Simulation summary

formula  space group  system  method  remark  result  experiment
Sn3SiGe4  R3  +2% biaxial strain in the (0001) plane  revTPSS  -  density of states within about 0.2 eV of the Fermi energy 0.338 states/eV per atom  -
Pb2Si3C3Sn2  No. 160  -  rev-vdW-DF2  -  density of states within about 0.2 eV of the Fermi energy 0.311 states/eV per atom  -
ordered InP0.5Sb0.5  No. 160  +2% isotropic strain within the (0001) plane  r2SCAN  doubtful  density of states within about 0.2 eV of the Fermi energy 0.035 states/eV per atom  -
In2Al5  No. 139  -  PBEsol  -  density of states within about 0.2 eV of the Fermi energy 0.394 states/eV per atom  -
Ti2CrN3  No. 71  +3% shear, axes [100] and [010]  PBE  -  density of states within about 0.2 eV of the Fermi energy 0.374 states/eV per atom; spin polarisation in the vicinity of the Fermi level -19.16 %; largest on-site spin moment 2.188 Bohr magnetons; E_strain 3.851 meV per atom; σ_shear 4.384 GPa  -
FePSe3  R-3  -0.5% biaxial strain in the (0001) plane  PBE+D3(BJ)  doubtful  density of states within about 0.2 eV of the Fermi energy 0.503 states/eV per atom; E_strain 0.212 meV per atom; average in-plane normal stress (+ tensile, − compressive) -0.704 GPa  -
Ag2CuSn  No. 31  -1.5% isotropic strain within the (001) plane  PBE+D3  -  density of states within about 0.2 eV of the Fermi energy 0.266 states/eV per atom  -
NiCuAl2  No. 123  +2% biaxial (001) strain at constant perpendicular cell length  PBEsol  -  density of states within about 0.2 eV of the Fermi energy 0.256 states/eV per atom  -
SrCeCuO4  No. 107  -  PBE  doubtful  density of states within about 0.2 eV of the Fermi energy 0.547 states/eV per atom  -
hexagonal close-packed Nb  -  -  PBEsol  -  density of states within about 0.2 eV of the Fermi energy 1.353 states/eV per atom; mean Fermi velocity ⟨v_F⟩ 4.925 10⁵ m/s; ΔE (vs. P6/mmm phase) 102.0 meV per atom  -
ordered W0.5Mo0.5N  No. 194  +1.5% isotropic strain within the (0001) plane  PBE  -  density of states within about 0.2 eV of the Fermi energy 0.378 states/eV per atom; E_strain 9.886 meV per atom; average in-plane normal stress (+ tensile, − compressive) 9.938 GPa  -
TiPt2S6  No. 164  -  r²SCAN+rVV10  -  density of states within about 0.2 eV of the Fermi energy 0.145 states/eV per atom  -
CuNiSeTe  No. 160  at p = 12 GPa  AM05  -  density of states within about 0.2 eV of the Fermi energy 0.570 states/eV per atom; mean Fermi velocity ⟨v_F⟩ 5.866 10⁵ m/s  -
Au3Ag2Cu2Al2  No. 156  -  WC  -  density of states within about 0.2 eV of the Fermi energy 0.280 states/eV per atom  -
YPt2SnP  P4/nmm  -  PBEsol  -  density of states within about 0.2 eV of the Fermi energy 0.419 states/eV per atom  -
CaF2-type CoSi2  -  uniaxial strain ε = +1% along [111]  LDA  -  density of states within about 0.2 eV of the Fermi energy 0.335 states/eV per atom; mean Fermi velocity ⟨v_F⟩ 7.569 10⁵ m/s; E_strain 0.829 meV per atom; uniaxial stress (tension positive) 2.275 GPa  -
L12 SiNi3  -  -  PBE  doubtful  density of states within about 0.2 eV of the Fermi energy 0.482 states/eV per atom  -
CoCuGeSi  No. 26  -  PBEsol  -  density of states within about 0.2 eV of the Fermi energy 0.317 states/eV per atom  -
LaRu2P2  No. 139  -1.2% isotropic strain within the (110) plane  PBE  -  density of states within about 0.2 eV of the Fermi energy 0.521 states/eV per atom; E_strain 4.625 meV per atom; average in-plane normal stress (+ tensile, − compressive) -3.311 GPa  -
NbTaSi  Ima2  -  PBEsol  -  density of states within about 0.2 eV of the Fermi energy 0.624 states/eV per atom  -
K  Im-3m  -  PBE  -  density of states within about 0.2 eV of the Fermi energy 0.744 states/eV per atom; mean Fermi velocity ⟨v_F⟩ 8.355 10⁵ m/s; Voigt–Reuss–Hill shear modulus 1.24 GPa; E_VRH 3.34 GPa; C11 4.08 GPa; C12 3.43 GPa  shear modulus = 1.3 GPa (bcc), Young's modulus = 3.53 GPa (bcc, 90 K), C11 = 3.7 GPa (bcc, single crystal, 298 K), C12 = 3.14 GPa (cubic, single crystal, 295 K)
HAsTe3  No. 148  at p = 1 GPa  PBE+D4  -  density of states within about 0.2 eV of the Fermi energy 0.451 states/eV per atom  -
LiWO3  Pm-3m  -  PBEsol  doubtful  density of states within about 0.2 eV of the Fermi energy 0.193 states/eV per atom  -
CoAuSi4  No. 166  -  r2SCAN  -  density of states within about 0.2 eV of the Fermi energy 0.334 states/eV per atom  -